Simulation summary

Formula, Space group, System, Functional, Result
trigonal CaTlO6Br, "P312, trigonal", -, DFT (LDA), bulk modulus B0 97 GPa
monoclinic InAl2NSb2, "Cm, monoclinic", on the lattice of InGa2NSb2, DFT-PBEsol, DOS near EF (about ±0.2 eV) 0.176 states/eV per atom
monoclinic scandium indium aluminum arsenide (Sc2InAl3As6), "Pm, monoclinic", -, PET-OMat-S (machine-learned potential), ΔHf -0.5 eV/atom
tetragonal Ga4As2BiP, "I-4, tetragonal", -, DFT-PBEsol, lowest zone-center optical phonon frequency (negative if imaginary) 58.40 cm-1